L21 VNi₂Al; r2SCAN (remark: doubtful: two programs disagree under PBEsol); real refractive index (589 nm): 5.027